DFT results

With LAK on r²SCAN geometries, we obtain for an H atom (neighbours Ga at 1.64 Å (which has 3 O), Zn at 1.86 Å (2 O); nearest O at 2.53 and 2.73 Å) at an O vacancy holding one H (charge -1; as H on metal; the missing O was bonded to 1 In, 2 Ga and 1 Zn; nearest metals Zn at 1.8 Å, Ga at 2.2 Å, Ga at 2.4 Å, In at 2.5 Å and Ga at 2.9 Å) in am-InGaZnO4 (remark: such values missed their lab check, which had only other elements; a learned potential made the glass; it may ionize in a larger cell; metals trap two of the electrons, and in HSE06 such forms are almost never as stable as charge +1; includes a lasting rearrangement of the glass) a C_Q (e²qQ/h) of ²H of 0.053 MHz and an asymmetry parameter η of the electric field gradient tensor of 0.32.

Calculations on the B20 CoSi(001)/N/B20 CoSi(001) junction with 7.8 N atoms/nm² (layers listed bottom to top, close-packed directions aligned) with PBEsol + Landauer transport (remark: the same calculation in r2SCAN missed its lab check on sharp joins of pure metals; an idealized interface; sensitive to the cell, as the crystal has few channels; may not be converged; its magnetic state is unsure; a lower structure may exist) yield a spin-up areal resistance of 86.9 fΩ m² and a RA of the spin-down channel alone of 70.3 fΩ m².

With B2GP-PLYP-D3(BJ)//ωB97X-D3(BJ), we obtain for the dissociative attachment process e + WO2H → O + W(O)H⁻ in the gas phase (remark: not checked against measurements; spin-contaminated) a thermodynamic energy threshold E_thr at 0 K of 6.19 eV.

Calculations on the CH2N(CH2)CHC(CH2)O adsorbate on Cu(111) with optB88-vdW//rev-vdW-DF2 (remark: the same calculation in rev-vdW-DF2 missed its lab check) yield a formation energy referenced to gas-phase CH4, H2O, NH3 and H2 of 6.88 eV.

With optB88-vdW//rev-vdW-DF2, we obtain for bond cleavage in Mo(NH2)F3* yielding Mo(NH2)F2* and F* on the Mo/N-terminated (001) facet of β-phase Mo2N (remark: the same calculation in rev-vdW-DF2 missed its lab check; an earlier saddle may be higher) an intrinsic activation energy of the surface step, from the adsorbed reactant of 0.90 eV.

Calculations on the reaction TiF4* + SiCl3* → TiF3* + SiCl3F* on Si-terminated C54-TiSi2(111) with rev-vdW-DF2 (remark: a lower path, on which other bonds change too, may exist; further bonds break past the saddle) yield a transition-state Ti–F bond length for the bond being broken of 1.94 Å, a r(F···Si) of the newly forming bond in the transition structure of 2.16 Å, a ν‡ (magnitude of the imaginary frequency, fixed slab) of 139 cm-1, a net adsorbate charge at the transition state from Bader analysis of -1.20 e and a ZPE correction to the forward barrier of -0.02 eV.

Calculations on a Ga atom (bonded to 4 O; 3.13 Å from the defect) at interstitial H (charge +1; as a hydroxyl; nearest metals In at 2.6 Å, In at 2.8 Å, Ga at 2.8 Å, In at 2.9 Å and Ga at 3.1 Å) in non-crystalline In–Ga–Zn oxide with [In]:[Ga]:[Zn] = 2:1:1 with DFT-r2SCAN (remark: such values missed their lab check; a learned potential made the glass) yield a gallium-71 quadrupolar coupling C_Q of 18.3 MHz and an asymmetry parameter η of the electric field gradient tensor of 0.15.

With r²SCAN + T-matrix and Boltzmann transport, we obtain for a substitutional As impurity at the B site in zinc blende BP (F-43m) (1 × 10²⁰ cm⁻³ defects in the +1 charge state, 1 unpaired electron each, excluding scattering by free carriers) (remark: this method missed its lab check on dopants that give free carriers; leaves out scattering by the defect's spin or reorientation) an average defect scattering rate of 1.5 THz phonons from mass contrast alone of 0.16 ns⁻¹, an average defect scattering rate of 2 THz phonons from mass contrast alone of 0.58 ns⁻¹, an average defect scattering rate of 3 THz phonons from mass contrast alone of 4.3 ns⁻¹, an average defect scattering rate of 4 THz phonons from mass contrast alone of 27 ns⁻¹, an average defect scattering rate of 6 THz phonons from mass contrast alone of 250 ns⁻¹ and an average defect scattering rate of 8 THz phonons from mass contrast alone of 84 ns⁻¹.

With DFT-r2SCAN, we obtain for Fe at an interstitial site in 4H-SiC (overall spin moment 2 μB when the defect charge is +2, 3 μB when it is +1, metastable arrangement when it is +2) (remark: a lower electronic state was found; this method missed its lab check) an ε(2+/1+) − E_v of 0.09 eV and an E_c − ε(2+/1+) of 2.51 eV.

With HSE06+D3(BJ), we obtain for a near-interface O dangling bond back-bonded to three Hf for amorphous HfO2 on monolayer WS2 (distance from interface 2 into the amorphous HfO2: 1.5 Å) (remark: one site in one model; the defect moves or rebonds away from this site) a total spin magnetisation in charge state +1 of 0.00 Bohr magnetons, a closest-neighbor bond length of the O atom, to another O, charge state +1 of 1.463 Å and an intrinsic atomic orbital charge, O atom, q = +1 of -0.45 e.

Calculations on substitutional Al on Cu sites at the (101)[010] symmetric tilt grain boundary of θ-phase CuAl2 (one antisite per 0.92 nm² of boundary area) with RPBE (remark: not checked against measurements; a lower structure of the clean boundary exists) yield a min E_seg vs. substitutional solute in bulk CuAl2 (E_seg < 0: segregation favored) of -0.01 eV.

With transition-state theory on r²SCAN+rVV10, we obtain for a single Co adatom on Cu(1 ML, pseudomorphic)/Ru(0001) (remark: not checked against measurements; a lower route may have been missed; the added element's arrangement is assumed; the prefactor is assumed, and may be tenfold off) a Γ_ex per path for adatom exchange with a surface atom at 25 °C of 1.2e+06 s⁻¹, a Γ_ex per path for adatom exchange with a surface atom at 100 °C of 2.2e+07 s⁻¹, a Γ_ex per path for adatom exchange with a surface atom at 250 °C of 6.2e+08 s⁻¹ and a Γ_ex per path for adatom exchange with a surface atom at 400 °C of 4e+09 s⁻¹.